Computed values

| formula | space group | system | method | remark | result |
|---|---|---|---|---|---|
| CuAl4Sb3Te2 | C2 | - | GGA-PBE | - | magnetic moment 0.00 μB per atom |
| LiSr2CuO4 | I4/mmm | (112) surface | r²SCAN | - | surface energy 0.94 J/m² |
| Ti3Ru4PtGe2 | R-3m | - | r²SCAN | the magnetic order is undecided | magnetic moment 0.17 μB per atom |
| HgZn2F6 | P-31m | - | r2SCAN+rVV10, averaged at 300 K | - | mean hole mass 2.57 mₑ |